Computed values

| crystal | symmetry | system | method | smallest-magnitude principal value of the ¹⁷O hyperfine tensor [MHz] | principal component of A(¹⁷O) with the second-largest magnitude [MHz] | oxygen-17 hyperfine interaction tensor eigenvalue farthest from zero [MHz] | A$_{iso}$^core(¹⁷O) [MHz] |
|---|---|---|---|---|---|---|---|
| alpha-Al$_{2}$O$_{3}$ | R$\bar{3}$c | Ca$_{Al}$ center, charge +1, spin 1, about C1 symmetry, nucleus: O with 3 Al at 1.86 to 1.95 Å, 1 O at 2.14 Å and 1 Ca at 2.16 Å, 2.14 Å from the atom with the most spin | HSE06 hybrid DFT | 3.28 | 3.52 | -105 | 30.2 |